DFT results

An Al atom (bonded to 5 O at 1.79 to 2.04 Å; 4.8 Å into the amorphous Al2O3 from the electrode's outer plane) in a stack of a-Al2O3 between molybdenum (110) contacts was studied in r2SCAN ΔSCF (remark: atoms' shifts narrowly missed their lab check; one small model of the interface; the stack has a lower, rebuilt form; the oxide's binding energies are probably too high), where its Al 2p CEBE (zero at EF, scale calibrated to one measured line) equals 75.24 eV.
An Al atom (bonded to 11 Ti at 2.81 to 2.97 Å; 3.1 Å from the defect's centre; 4.1 Å into the electrode from the electrode's other outer plane) at a Ti vacancy (4.1 Å into the electrode from the electrode's outer plane) in a stack of Ti3AlC(001)/monoclinic HfO2(001)/Ti3AlC(001) was studied in LAK ΔSCF on r2SCAN geometries (remark: atoms' shifts narrowly missed their lab check; one small model of the interface; the stack's own moments are left out), where its Al 2p CEBE (zero at EF, scale calibrated to one measured line) equals 71.93 eV.